Computed values

Formula; System; Method; Remark; Result
a-Al2O3 (7.2 OH/nm²); reaction O-H* + SiH3Cl → O-SiH3* + HCl, in-plane cell area 1.11 nm², pressure of the gas 10 Pa; transition-state theory on rev-vdW-DF2//r²SCAN+rVV10; "this method missed its lab check on sticking probabilities; a higher saddle may lie on the way; includes a surface proton's move; one patch of a glass that a learned potential made; other bonds change too; the saddle may be that of another motion; the slab has a lower form"; "log10 of net reaction events per site per second at 150 °C, disregarding competing reactions 0.7; log10 of net reaction events per site per second at 250 °C, disregarding competing reactions 0.5; log10 of net reaction events per site per second at 350 °C, disregarding competing reactions 0.4; log10 of net reaction events per site per second at 450 °C, disregarding competing reactions 0.3"
a-HfO2 (6.7 OH/nm²); "reaction Hf(NEtMe)4 → HfC12H32N4(H)* (in which the surface's O-H bond parts, with what it took from the surface in brackets; Hf(NEtMe)4 = tetrakis(ethylmethylamido)hafnium) at a full inhibitor layer of acetylacetone (enol) (bound by Hacac + OH* → C5H7O2* + H2O; 3.3 per nm²), in-plane cell area 1.19 nm², pressure of the gas 10 Pa"; transition-state theory on optB88-vdW//r²SCAN+rVV10; "not checked against measurements; a product has no bond to the surface, and might desorb; crowded by its periodic images; one patch of a glass that a learned potential made; the product can fall back, so it assumes a further step that takes 1 s; with estimated vibrations"; "log10 of net reaction events per site per second at 150 °C, disregarding competing reactions -22.8; log10 of net reaction events per site per second at 250 °C, disregarding competing reactions -22.3; log10 of net reaction events per site per second at 350 °C, disregarding competing reactions -22.0"